compound  space group  system  functional  result
Cu<sub>2</sub>NiSiO<sub>4</sub>  P2/m  -1.6% uniaxial strain along [001]  hybrid DFT (HSE06)  frequency of the lowest Γ-point optical mode (negative values denote imaginary frequencies) 106.9 1/cm
Cu<sub>2</sub>InAlSSe<sub>3</sub>  P1  -  DFT (PBEsol)  frequency of the lowest Γ-point optical mode (negative values denote imaginary frequencies) 59.73 1/cm
γ-nitrogen  -  at 2 GPa  rVV10  frequency of the lowest Γ-point optical mode (negative values denote imaginary frequencies) 76.59 1/cm
RhIn<sub>2</sub>  Fm-3m  -  DFT (r2SCAN)  frequency of the lowest Γ-point optical mode (negative values denote imaginary frequencies) 142.3 1/cm; electron-phonon mass enhancement parameter λ 0.359; 300 K electron mean free path 12.28 nm